## reaction (Cp)* → cyclo[CCHCHCHCH]* + H* on Al-terminated RuAl(100) precovered with 3.7 I per nm², 1.07 nm² cell
optB88-vdW//rev-vdW-DF2 results
remark: the same calculation in rev-vdW-DF2 missed its lab check on clean surfaces' barriers
energy barrier for the surface reaction from the adsorbed initial state: 2.13 eV
reverse activation energy relative to the separately adsorbed products: 1.52 eV
ΔETS relative to the clean surface (gas-phase reference for both): 0.56 eV

## Ir(CH2CHCH2)3* dissociation to Ir(CH2CHCH2)2(CH2CHCH)* + H* on NH/Ir(211) with 7.7 NH species/nm², 1.82 nm² cell
optB88-vdW//rev-vdW-DF2 results
remark: the same calculation in rev-vdW-DF2 missed its lab check on clean surfaces' barriers; the layer rearranges into a higher form than its reference, and a lower one may exist
energy barrier for the surface reaction from the adsorbed initial state: 0.36 eV
transition-state energy relative to the gas-phase reactant: -1.37 eV
ΔETS relative to the clean surface (gas-phase reference for both): 3.77 eV

## CH3CH(CH3)OH* → CH3CH(CH2)OH* + H* step on the (0001) facet of Ru precovered with 1.3 DMBD per nm², 1.59 nm² cell, dmbd: 2,3-dimethylbutadiene
rev-vdW-DF2 results
remark: this method missed its lab check on clean surfaces' barriers
energy barrier for the surface reaction from the adsorbed initial state: 0.77 eV

## dissociation of adsorbed cyclo[C(CH2CH3)(SiI3)CHCHCHCH] into cyclo[C(CH2CH3)(SiI2)CHCHCHCH]* and I* on Co/Si-terminated CoSi2(110)
rev-vdW-DF2 results
remark: this method missed its lab check; further bonds break past the saddle
energy barrier for the surface reaction from the adsorbed initial state: 0.24 eV
transition-state energy relative to the gas-phase reactant: -0.98 eV

## cleavage of adsorbed CH3OH to adsorbed CH2OH plus adsorbed H on Mo(110) precovered to 1.1 PhMe per nm², 1.75 nm² cell
RPBE//rev-vdW-DF2 results
energy barrier for the surface reaction from the adsorbed initial state: 0.95 eV
reverse activation energy relative to the separately adsorbed products: 1.01 eV

## the reaction SiF2* → SiF* + F* on Si/Ti-terminated C54-TiSi2(131) (axes a < b < c)
optB88-vdW//rev-vdW-DF2 results
remark: the same calculation in rev-vdW-DF2 missed its lab check
energy barrier for the surface reaction from the adsorbed initial state: 0.04 eV
transition-state energy relative to the gas-phase reactant: -2.39 eV

## N2H4 decomposition (N2H4* → 2 NH2*) on Rh(111) predosed with 1.9 EtCp per nm², 1.57 nm² cell
RPBE//rev-vdW-DF2 results
energy barrier for the surface reaction from the adsorbed initial state: 0.88 eV
reverse activation energy relative to the separately adsorbed products: 1.55 eV

## reaction Sc(CH3NCH2)(N(CH3)2)* → Sc(N(CH3)2)* + CH3NCH2* on Sc/Si-terminated ScSi(010) (axes c < a < b)
rev-vdW-DF2 results
remark: this method missed its lab check
energy barrier for the surface reaction from the adsorbed initial state: 2.06 eV

## loss of one H from BH2OC(CF3)(CHC(CF3)(O))* to form BHOC(CF3)(CHC(CF3)(O))* and H* on copper (111)
r2SCAN+rVV10//rev-vdW-DF2 results
remark: the same calculation in rev-vdW-DF2 missed its lab check; a lower, chelated state may have been missed
energy barrier for the surface reaction from the adsorbed initial state: 0.13 eV

## SiHCl3(ad) → SiCl3(ad) + H(ad) on Ni/Si-terminated NiSi(111) precovered with CO at 8.6 × 10¹⁴ cm⁻², 1.16 nm² cell
r2SCAN+rVV10//rev-vdW-DF2 results
remark: the same calculation in rev-vdW-DF2 missed its lab check on clean surfaces' barriers; the surface itself rearranges
energy barrier for the surface reaction from the adsorbed initial state: 1.96 eV
transition-state energy relative to the gas-phase reactant: 1.54 eV
ΔETS relative to the clean surface (gas-phase reference for both): 1.69 eV

## Ta(NH)I3* dissociation to TaNI3* + H* over ε-TaN(10-11) with N termination
r2SCAN+rVV10//rev-vdW-DF2 results
remark: the same calculation in rev-vdW-DF2 missed its lab check; a pose with a barely broken bond is lower; further bonds break past the saddle
energy barrier for the surface reaction from the adsorbed initial state: 1.14 eV

## elementary step N2H4* + * → NH2NH* + H* on Pt(111)
optB88-vdW//rev-vdW-DF2 results
remark: the same calculation in rev-vdW-DF2 missed its lab check
energy barrier for the surface reaction from the adsorbed initial state: 0.86 eV
transition-state energy relative to the gas-phase reactant: -0.66 eV

## the reaction HBr* → Br* + H* on Al-terminated D023-ZrAl3(110)
optB88-vdW//rev-vdW-DF2 results
remark: the same calculation in rev-vdW-DF2 missed its lab check
energy barrier for the surface reaction from the adsorbed initial state: 0.08 eV
transition-state energy relative to the gas-phase reactant: -0.25 eV

## elementary step Al(CH3)3I* → Al(CH3)3* + I* on the Al/Cu-terminated η2-CuAl(001) surface, with cell axes ordered b < c < a
optB88-vdW//rev-vdW-DF2 results
remark: the same calculation in rev-vdW-DF2 missed its lab check; only an estimate, as no saddle converged
energy barrier for the surface reaction from the adsorbed initial state: 0.36 eV

## HfI3* → HfI2* + I* on Hf/N-terminated HfN(100)
RPBE//rev-vdW-DF2 results
energy barrier for the surface reaction from the adsorbed initial state: 0.22 eV

## the reaction Si3H8* → SiH3SiH2* + SiH3* on Ni-terminated δ-Ni2Si(100) (axes b < a < c) precovered with 2.9 PF3 per nm², 1.05 nm² cell
r2SCAN+rVV10//rev-vdW-DF2 results
remark: the same calculation in rev-vdW-DF2 missed its lab check on clean surfaces' barriers; the layer rearranges into a higher form than its reference, and a lower one may exist; an adsorbate has partly split; it may split as it lands; the barrier may be too low, as DFT didn't follow the whole path
energy barrier for the surface reaction from the adsorbed initial state: 0.40 eV

## reaction MoH2Cp2* → MoHCp2* + H* on Mo/N-terminated β-Mo2N(001)
RPBE//rev-vdW-DF2 results
remark: an adsorbate's ring lies on the surface, and has nearly left its metal; it probably has a faster way to split
energy barrier for the surface reaction from the adsorbed initial state: 0.52 eV

## the reaction SiH4* → SiH3* + H* on Si-terminated PtSi(011) (axes b < a < c) precovered with 15.8 Si per nm², 1.58 nm² cell
optB88-vdW//rev-vdW-DF2 results
remark: the same calculation in rev-vdW-DF2 missed its lab check on clean surfaces' barriers; the search may have missed a lower arrangement of the layer
energy barrier for the surface reaction from the adsorbed initial state: 0.57 eV
transition-state energy relative to the gas-phase reactant: 0.26 eV
ΔETS relative to the clean surface (gas-phase reference for both): 0.05 eV

## WO2Cl2(ads) → WO2Cl(ads) + Cl(ads) on Si-terminated tetragonal WSi2(112), N(CH3)2-precovered at 4.0 nm⁻², 1.24 nm² cell
rev-vdW-DF2 results
remark: this method missed its lab check on clean surfaces' barriers; the surface itself rearranges; the layer rearranges into a higher form than its reference, and a lower one may exist; the saddle has no imaginary mode on a rigid slab
energy barrier for the surface reaction from the adsorbed initial state: 0.80 eV

## reaction Ni(CH2CHCH2)(Cp)* → Ni(CH2CHCH2)* + (Cp)* on Al/Ni-terminated NiAl(110) precovered with 12.8 Al per nm², 0.94 nm² cell
optB88-vdW//rev-vdW-DF2 results
remark: the same calculation in rev-vdW-DF2 missed its lab check on clean surfaces' barriers; the surface itself rearranges; the barrier may be far too high, as the path may not begin at the reactant's lowest pose; the saddle has no imaginary mode on a rigid slab; DFT didn't follow the whole path
energy barrier for the surface reaction from the adsorbed initial state: 1.09 eV
reverse activation energy relative to the separately adsorbed products: 2.10 eV

## cyclo[CH(SiCl3)CHCHCHCH]* → (Cp)* + SiCl3* over ZrSi2(021) with Si termination, indexed with c < a < b
RPBE//rev-vdW-DF2 results
energy barrier for the surface reaction from the adsorbed initial state: 1.81 eV
transition-state energy relative to the gas-phase reactant: 1.82 eV

## splitting of surface-bound SiH4 into adsorbed SiH3 and one hydrogen adatom on the silicon-terminated (111) face of NiSi2 precovered with 13.0 nickel atoms per square nanometer, 1.15 nm² cell
r2SCAN+rVV10//rev-vdW-DF2 results
remark: the same calculation in rev-vdW-DF2 missed its lab check on clean surfaces' barriers
energy barrier for the surface reaction from the adsorbed initial state: 0.11 eV
reverse activation energy relative to the separately adsorbed products: 0.75 eV
transition-state energy relative to the gas-phase reactant: -1.80 eV

## the reaction CH3CH2CH2* → CH3CH2CH* + H* on Si-terminated Mo5Si3(110)
r2SCAN+rVV10//rev-vdW-DF2 results
remark: the same calculation in rev-vdW-DF2 missed its lab check; the barrier may be too low, as DFT didn't follow the whole path
energy barrier for the surface reaction from the adsorbed initial state: 0.85 eV

## SiH3I* → SiH2I* + H* on Si-terminated HfSi(210) (b < c < a)
rev-vdW-DF2 results
remark: this method missed its lab check; the barrier may be far too high, as the path may not begin at the reactant's lowest pose; it probably has a faster way to split
energy barrier for the surface reaction from the adsorbed initial state: 0.48 eV
transition-state energy relative to the gas-phase reactant: -1.49 eV

## reaction iPr-amd* → CH3CH(CH3)NCCH3* + CH3CH(CH3)N* on Al/Cu-terminated θ-CuAl2(101), iPr-amd: N,N'-diisopropylacetamidinate
r2SCAN+rVV10//rev-vdW-DF2 results
remark: the same calculation in rev-vdW-DF2 missed its lab check
energy barrier for the surface reaction from the adsorbed initial state: 1.37 eV

## Si2Cl6(ads) → SiCl2SiCl3(ads) + Cl(ads) over Cp-precovered (1.9 per nm²) Co/Si-terminated CoSi(100), 1.56 nm² cell
optB88-vdW//rev-vdW-DF2 results
remark: the same calculation in rev-vdW-DF2 missed its lab check on clean surfaces' barriers
energy barrier for the surface reaction from the adsorbed initial state: 0.07 eV
transition-state energy relative to the gas-phase reactant: -1.99 eV

## the reaction SiH4* → SiH3* + H* on Si-terminated TaSi2(10-12) precovered with 7.9 CH3O per nm², 1.53 nm² cell
rev-vdW-DF2 results
remark: this method missed its lab check on clean surfaces' barriers; the surface itself rearranges; the layer rearranges into a lower form than its reference; an adsorbed state may be short-lived; it may split as it lands; the layer has a lower arrangement that the search missed; counts from the reactant's rearranged layer; the top may be too high, as its layer is in a higher form than the reactant's; the search may have missed a lower arrangement of the layer; may include a further rebuilding of the surface
energy barrier for the surface reaction from the adsorbed initial state: 0.26 eV

## the reaction SiH3CH3* → CH3* + SiH3* on Si-terminated Mo3Si(110) precovered with 8.9 Si per nm², 1.35 nm² cell
rev-vdW-DF2 results
remark: this method missed its lab check on clean surfaces' barriers; the surface itself rearranges
energy barrier for the surface reaction from the adsorbed initial state: 1.38 eV
reverse activation energy relative to the separately adsorbed products: 2.30 eV
transition-state energy relative to the gas-phase reactant: 0.99 eV

## surface decomposition of CH3CHCHC* to CH3CCHC* + H* on the Al termination of Ni2Al3(10-11)
RPBE//rev-vdW-DF2 results
energy barrier for the surface reaction from the adsorbed initial state: 1.17 eV